According to HSE, a random solid solution of Bi₀.₂₅Sb₁.₇₅Se₃ in Pnma, no. 62 has a calculated band gap with spin-orbit coupling of 1.26 eV, a calculated gap bowing of 0.13 eV and a bowing with spin-orbit coupling of 0.51 eV.
At the r²SCAN level, a dilute Sn solute in Ca5Zn3 in I4/mcm (remark: it replaces Zn) shows a heat of solution at saturation of 0.04 eV and a change of volume of 3.3 Å³ per solute atom.
At the r²SCAN level, La3AgSnS7 in P63 shows a calculated least direct gap with spin-orbit coupling of 2.41 eV.
At the r²SCAN level, the (0001) surface of Sc2Co3Ir in R-3m (ending in half a plane of Sc over Ir) shows a work function of 3.85 eV.
According to r²SCAN, the (100) surface of SrB4O7 in Pmn21 (ending in half a plane of SrO over B) has a surface energy of 1.44 J/m2.
According to r²SCAN, the V_Ca⁰ defect in Ca₂N₈Si₅ in Cc, no. 9 (site 4a at 0.11 0.25 0.7, Ca-rich) has a unrelaxed formation energy of 7.87 eV and a change of net moment of 2 μB.
At the r²SCAN with HSE06 band edges level, the Hᵢ defect in CuMgO₄V in Cmcm, no. 63 shows an emission width at 300 K (hole capture at charge 0) of 0.51 eV.
At the r²SCAN with HSE06 band edges level, the Sᵢ defect in MgS (magnesium sulfide) in R3m, no. 160 shows a unpaired electrons (charge +2) of 0.00, a unpaired electrons (charge +1) of 1, a unpaired electrons (charge 0) of 0.00 and a unpaired electrons (charge -2) of 0.00.
At the r²SCAN level, paired Cu-on-O and O-on-Cu antisites in Cu₄O₃ in I4₁/amd, no. 141 (charge: 0) (remark: ends as another defect, in which an exchanged atom lies far from the site that it was given) shows an energy to exchange two nearby atoms of 4.81 eV.
According to r²SCAN+rVV10, a random solid solution of Tb₁.₅Bi₀.₅S₃ in Pnma, no. 62 has a mean nearest neighbour distances (Bi–S) of 2.87 Å and a mean nearest neighbour distances (Tb–S) of 2.82 Å.
According to HSE, the V_O defect in CuOSeY in P4/nmm, no. 129 (remark: further charges may be stable) has a transition level above valence band (+2/+1) of 0.89 eV, a transition level below conduction band (+2/+1) of 1.54 eV, a transition level above valence band (+1/0) of 1.60 eV and a transition level below conduction band (+1/0) of 0.83 eV.
At the r²SCAN level, the Te_Sb-Be_Ga complex in zinc blende gallium antimonide in F4̄3m, no. 216 shows a binding energy (positive if they attract) (Be_Ga(-1) + Te_Sb(+1) → Be_Ga–Te_Sb(0)) of 0.34 eV.
At the r²SCAN level, the Hᵢ-Hᵢ complex in cubic indium phosphide in F4̄3m, no. 216 shows a binding energy (positive if they attract) (H_i(+1) + H_i(+1) → H_i–H_i(+2)) of -0.28 eV and a binding energy (positive if they attract) (H_i(-1) + H_i(+1) → H_i–H_i(0)) of 1.96 eV.
At the r²SCAN level, La migration by the interstitial mechanism in SrTiO3 in I4/mcm (tetragonal, charge +3) (remark: In r2SCAN a form with the displaced host atom further from the guest, or the host further rearranged, lies up to 0.8 eV below the lowest compact form) shows a migration barrier (in all three dimensions) of 1.70 eV.
At the r²SCAN level, the V_Ca⁰ defect in CaIn₂ in P6₃/mmc, no. 194 (Ca-rich) shows a defect formation energy of 1.80 eV.
At the r²SCAN level, a neutral Ba vacancy in BaCu2Se2 in Pnma (Ba-rich) shows a unrelaxed formation energy of 4.45 eV and a change of net moment of 0.0 μB.
According to r²SCAN, an isolated Sb solute atom in C40 tantalum disilicide in P6₂22, no. 180 (remark: it replaces Si; with a chemical potential of -0.22 eV for the replaced atom) has a heat of solution from its element of 1.71 eV.
At the r²SCAN level, the (0 0 1) face of La₂Si₄Y₃ in P2₁/c, no. 14 (outermost layer a half-occupied layer of Y, subsurface La) shows a tensile surface stress averaged over directions of 0.5 N/m.
According to HSE, the V_Hf defect in CHf₂N₄ in P3̄m1, no. 164 has a transition level above valence band (+4/+2) of 0.95 eV and a transition level below conduction band (+4/+2) of 2.59 eV.
According to r²SCAN, migration of the cobalt interstitial in La₂O₃ (lanthana) in P3̄m1, no. 164 (hexagonal, q=0, unpaired electrons: 1) has a migration barrier (within the (0 0 1) plane) of 0.59 eV and a upper bound on the migration barrier (in all three dimensions) of 0.65 eV.
At the r²SCAN with HSE06 band edges level, the Mg_In defect in ordered In₀.₇₅Ga₀.₂₅N in Cm, no. 8 (site 2a at 0 0 0, in equilibrium with the phases into which the crystal would decompose) shows a formation energy with Fermi level in mid gap of 1.21 eV.
According to r²SCAN, the V_Ta⁰ defect in ZnTa₂O₆ (zinc tantalate) in P4₂/mnm, no. 136 (Ta-rich) has a unrelaxed formation energy of 19.83 eV and a change of net moment of 1 μB.
At the r²SCAN level, the (1 0 0) face of MnP-type palladium monosilicide in Pnma, no. 62 (outermost layer Si, subsurface 2 Pd) shows a work function of 5.00 eV.
At the r²SCAN with HSE06 band edges level, the V_S defect in ordered MgSe₀.₅S₀.₅ in R3̄m, no. 166 shows a transition level above valence band (+2/+1) of 1.76 eV, a transition level below conduction band (+2/+1) of 1.14 eV, a transition level above valence band (+1/0) of 2.08 eV and a transition level below conduction band (+1/0) of 0.81 eV.